Computed values

We ran DFT (PBEsol) on a dilute Fe dopant in Ti$_{5}$ZrC$_{3}$ [C2/m, no. 12] and found that its enthalpy of solution of Fe is 0.73 eV, its E$_{sol}$(Fe) at the solubility limit is 1.63 eV and its ΔV$_{rel}$(Fe) is 9.4 Å³.

We ran DFT (r2SCAN) on a dilute Fe solute in Ru7B3 [P63mc] and found that its enthalpy of solution of Fe is -0.11 eV, its E$_{sol}$(Fe) at the solubility limit is -0.11 eV and its ΔV$_{rel}$(Fe) is -1.9 Å³.

We ran DFT (r2SCAN) on a dilute Fe dopant in Ru$_{7}$Ta [P$\bar{6}$m2, no. 187] and found that its enthalpy of solution of Fe is 0.23 eV, its E$_{sol}$(Fe) at the solubility limit is 0.41 eV and its ΔV$_{rel}$(Fe) is -5.5 Å³.

We ran DFT (r2SCAN) on a dilute Fe dopant in Zr$_{5}$C$_{4}$ [R$\bar{3}$m, no. 166] and found that its enthalpy of solution of Fe is 1.55 eV, its E$_{sol}$(Fe) at the solubility limit is 1.73 eV and its ΔV$_{rel}$(Fe) is -6.3 Å³.